First-principles data

| compound | symmetry | method | zz component of the Sb electric-field-gradient tensor in its principal axis system [×10²¹ V/m²] | EFG asymmetry parameter η at the Sb site | absolute value of the nuclear quadrupole coupling constant of antimony [MHz] | highest nuclear quadrupole resonance frequency of antimony [MHz] |
|---|---|---|---|---|---|---|
| tetragonal MgEuRb2Sb2 | #115 | r2SCAN+rVV10 | -21.4 | 0.68 | 281 | 78.3 |